Simulation summary

- amorphous In-Zn oxide (In:Zn = 5:1), O atom (of a hydroxyl; neighbours In at 2.15 Å (which has 5 O), In at 2.23 Å (5 O), In at 2.44 Å (6 O); H at 0.983 Å; 0.98 Å from the defect) at interstitial H (charge +1; as a hydroxyl; nearest metals In at 2.6 Å, In at 2.8 Å, In at 2.9 Å, In at 2.9 Å and In at 3.1 Å): HSE06 on r2SCAN geometries (remark: such values missed their lab check; a learned potential made the glass) quadrupole coupling C_Q of ¹⁷O -5.93 MHz, field-gradient asymmetry η 0.51
- amorphous In-Ga-Zn oxide (In:Ga:Zn = 2:3:1), O atom (bonded to 2 In and 1 Ga; 3.38 Å from the defect) at an O vacancy (charge +2; the missing O was bonded to 1 In, 1 Ga and 1 Zn; nearest metals Zn at 2.3 Å, In at 2.4 Å, Ga at 2.6 Å, In at 3.0 Å and In at 3.2 Å): LAK on r2SCAN geometries (remark: such values missed their lab check; a learned potential made the glass; includes a lasting rearrangement of the glass) quadrupole coupling C_Q of ¹⁷O 2.75 MHz
- non-crystalline InGaZnO4 formed by cooling at 3 kelvin per picosecond, O atom (bonded to 3 In and 1 Ga at 2.03 to 2.21 Å), defect-free, melt-quenched sample 6: LAK on r2SCAN geometries (remark: such values missed their lab check; a learned potential made the glass) quadrupole coupling C_Q of ¹⁷O 1.91 MHz
- amorphous InGaZnO_x (In/Ga/Zn molar ratio 3/1/1), O atom (bonded to 3 In and 1 Ga; 3.33 Å from the defect) at an O vacancy with one H 4.0 Å away (charge -1; as H on metal; the missing O was bonded to 2 In and 2 Zn; the metals nearest to the vacant site are Ga at 1.6 Å, In at 1.6 Å, Zn at 2.1 Å, Ga at 3.2 Å and Zn at 3.4 Å): HSE06 on r2SCAN geometries (remark: such values missed their lab check; a learned potential made the glass; it may ionize in a larger cell; metals trap two of the electrons, and in HSE06 such forms are almost never as stable as charge +1) quadrupole coupling C_Q of ¹⁷O -2.85 MHz
- amorphous InGaZnO_x (In/Ga/Zn molar ratio 1/3/2), O atom (bonded to 1 In, 2 Ga and 1 Zn; 3.71 Å from the defect) at interstitial H (charge +1; as a hydroxyl; nearest metals Ga at 2.4 Å, Ga at 2.5 Å, Ga at 2.5 Å, Zn at 2.6 Å and In at 3.1 Å): r2SCAN (remark: such values missed their lab check; a learned potential made the glass) quadrupole coupling C_Q of ¹⁷O -2.48 MHz, field-gradient asymmetry η 0.15
- amorphous gallium-zinc oxide (1:1 Ga:Zn), O atom (bonded to 3 Ga; 2.78 Å from the defect) at an O vacancy holding two H (charge +2; as one H on metal and a hydroxyl; the missing O was bonded to 2 Ga and 1 Zn; nearest metals Ga at 1.5 Å, Zn at 2.4 Å, Ga at 2.5 Å, Zn at 3.1 Å and Zn at 3.3 Å): r2SCAN (remark: such values missed their lab check; a learned potential made the glass) quadrupole coupling C_Q of ¹⁷O 6.05 MHz, field-gradient asymmetry η 0.28
- amorphous gallium-zinc oxide (1:5 Ga:Zn), O atom (bonded to 4 Zn; 3.91 Å from the defect) at an O vacancy holding one H (charge -1; as H on metal; the missing O was bonded to 1 Ga and 3 Zn; nearest metals Ga at 1.6 Å, Zn at 1.8 Å, Zn at 2.1 Å, Zn at 2.7 Å and Ga at 3.2 Å): HSE06 on r2SCAN geometries (remark: such values missed their lab check; a learned potential made the glass; metals trap two of the electrons, and in HSE06 such forms are almost never as stable as charge +1) quadrupole coupling C_Q of ¹⁷O -2.19 MHz
- amorphous In2O3, O atom (bonded to 4 In; 2.75 Å from the defect) at interstitial H (charge -1; as a hydroxyl; nearest metals In at 2.3 Å, In at 2.6 Å, In at 2.7 Å, In at 2.9 Å and In at 3.0 Å): r2SCAN (remark: such values missed their lab check; a learned potential made the glass; metals trap two of the electrons, and in HSE06 such forms are almost never as stable as charge +1; includes a lasting rearrangement of the glass) quadrupole coupling C_Q of ¹⁷O -2.04 MHz, field-gradient asymmetry η 0.57
- amorphous InGaZnO_x (In/Ga/Zn molar ratio 1/4/1), O atom (bonded to 1 In and 2 Ga at 1.81 to 2.38 Å), defect-free, melt-quenched sample 8: r2SCAN with semicore states (remark: such values missed their lab check; a learned potential made the glass) quadrupole coupling C_Q of ¹⁷O 4.28 MHz
- amorphous In-Zn oxide (In:Zn = 1:2), O atom (bonded to 1 In and 3 Zn at 1.95 to 2.21 Å), defect-free, quenched sample 5: r2SCAN with semicore states (remark: such values missed their lab check; a learned potential made the glass) quadrupole coupling C_Q of ¹⁷O -1.75 MHz
- amorphous InGaZnO_x (In/Ga/Zn molar ratio 5/1/6), O atom (bonded to 1 In, 1 Ga and 1 Zn; 2.82 Å from the defect) at an O vacancy holding one H (charge +1; as H on metal; the missing O was bonded to 4 Zn; nearest metals Zn at 1.9 Å, Zn at 1.9 Å, Zn at 1.9 Å, Zn at 2.2 Å and Ga at 3.4 Å): HSE06 on r2SCAN geometries (remark: such values missed their lab check; a learned potential made the glass) quadrupole coupling C_Q of ¹⁷O 4.97 MHz
- amorphous gallium-zinc oxide (2:1 Ga:Zn), O atom (bonded to 2 Ga and 1 Zn; 3.83 Å from the defect) at interstitial H (charge -1; as a hydroxyl; nearest metals Ga at 2.4 Å, Ga at 2.4 Å, Ga at 2.7 Å, Zn at 2.8 Å and Ga at 3.1 Å): LAK on r2SCAN geometries (remark: such values missed their lab check; a learned potential made the glass; metals trap two of the electrons; includes a lasting rearrangement of the glass) quadrupole coupling C_Q of ¹⁷O 4.40 MHz
- amorphous indium-zinc oxide (1:3 In:Zn), O atom (bonded to 2 In and 2 Zn; 3.14 Å from the defect) at an O vacancy (charge +2; the missing O was bonded to 1 In and 3 Zn; nearest metals Zn at 2.3 Å, In at 2.3 Å, Zn at 2.6 Å, Zn at 2.7 Å and Zn at 2.7 Å): r2SCAN (remark: such values missed their lab check; a learned potential made the glass; the sign means little, as η is near 1) quadrupole coupling C_Q of ¹⁷O -0.99 MHz, field-gradient asymmetry η 0.90
- amorphous indium-gallium oxide (1:2 In:Ga), O atom (of a hydroxyl; neighbours Ga at 1.85 Å (which has 4 O), In at 2.15 Å (6 O); H at 0.974 Å; 0.97 Å from the defect) at interstitial H (charge +1; as a hydroxyl; nearest metals Ga at 2.4 Å, In at 2.6 Å, In at 2.7 Å, In at 3.0 Å and Ga at 3.1 Å): HSE06 on r2SCAN geometries (remark: such values missed their lab check; a learned potential made the glass; the sign means little, as η is near 1) quadrupole coupling C_Q of ¹⁷O 7.23 MHz, field-gradient asymmetry η 0.90
- amorphous InGaZnO_x (In/Ga/Zn molar ratio 2/1/2), O atom (bonded to 2 In and 2 Zn; 3.59 Å from the defect) at an O vacancy (charge +2; the missing O was bonded to 2 In and 1 Zn; nearest metals In at 1.7 Å, In at 2.4 Å, Zn at 2.8 Å, Ga at 3.1 Å and Zn at 3.5 Å): r2SCAN (remark: such values missed their lab check; a learned potential made the glass; the sign means little, as η is near 1) quadrupole coupling C_Q of ¹⁷O 2.92 MHz, field-gradient asymmetry η 1
- amorphous In-Ga-Zn oxide (In:Ga:Zn = 4:1:1), O atom (bonded to 3 In and 2 Zn; 2.73 Å from the defect) at interstitial H (charge -1; as H on metal; nearest metals Ga at 1.6 Å, In at 2.0 Å, In at 3.1 Å, In at 3.3 Å and In at 3.4 Å): r2SCAN (remark: such values missed their lab check; a learned potential made the glass; usually not the lowest form at this charge; includes a lasting rearrangement of the glass) quadrupole coupling C_Q of ¹⁷O -2.46 MHz, field-gradient asymmetry η 0.69